| compound | symmetry | system | method | remark | result |
|---|---|---|---|---|---|
| CdZnTe2 | Pmc21 | - | DFT-PBEsol | - | volume 30.9 Å³/atom |
| Ti3Hf2N5 | Immm | - | DFT-r2SCAN | - | a-axis length 3.090 Å; lattice constant b 4.372 Å; unit-cell parameter c 15.41 Å |
| Al6ThLu | P-6m2 | neutral boron interstitial, 24-atom supercell, elemental reference states | r2SCAN+SOC | doubtful: it includes the strain energy of another functional's geometry | E_f 1.18 eV |
| SnPbSr3Ba3O2 | P-4m2 | - | SevenNet-0+D3(BJ) (machine-learned potential) | - | polycrystalline shear wave velocity 1.826 km s⁻¹; Debye characteristic temperature from elastic data 195.1 K |
| Ni3Ru | Pmmn | (100) facet, thickness t = 6.2 Å | DFT-PBEsol | - | work function φ 5.24 eV |
| molybdenum diarsenide | C2/m | - | DFT-PBEsol | - | formation energy from the elements -0.32 eV atom⁻¹ |
| Ge2SSe | Pmc21 | 2D sheet, 1L | HSE06@PBE | - | CBM depth below vacuum 3.12 eV |
| CdPbTe2 | R-3m | aluminum dopant on a lead site, doped with 25% aluminum | DFT-PBE | - | N(E) within ~0.4 eV of EF 0.187 states/eV per atom |
| A15 AlMo3 | Pm-3n | germanium dopant on an aluminum site, substituted fraction x = 1/8 | PET-OMat-S (machine-learned potential) | - | ΔE_sub 0.00 eV |
| Ga3AuPt2 | C2 | - | PET-OMat-S (machine-learned potential) | doubtful: it relaxed to a cell whose proportions differ from the given one's by over 8% | volume 18.2 Å³/atom |
| TaTiCN | R3m | antimony dopant on a tantalum site, substituted fraction x = 1/7 | PET-OMat-S (machine-learned potential) | - | ΔE_sub 6.28 eV |
| SnZnCo2 | P4/mmm | (110) facet, thickness t = 8.6 Å | DFT-PBE | doubtful: it includes the strain energy of another functional's geometry | E_surf 0.92 J/m² |
| vanadium aluminum carbide MAX phase | P63/mmc | neutral aluminum vacancy, simulation box of 32 atoms | revTPSS | - | N(E) within ~0.4 eV of EF 0.618 states/eV per atom |
| lanthanum copper oxysulfide | P4/nmm | neutral lanthanum vacancy, 32-atom supercell at +1% (001) epitaxial strain | DFT-PBEsol | - | average outward relaxation of the first-neighbor shell around the defect 0.222 Å; largest atomic shift in the host crystal 0.223 Å |
| TiTaSi4 | F222 | - | DFT-PBE | - | a-axis length 4.813 Å; lattice constant b 8.328 Å; unit-cell parameter c 8.635 Å; density ρ 6.547 g/cc; average distance from each atom to its closest neighbor 2.549 Å; shortest interatomic distance 2.530 Å |
| platinum ditelluride | P-3m1 | - | DFT-PBE | - | N(E) within ~0.4 eV of EF 0.377 states/eV per atom |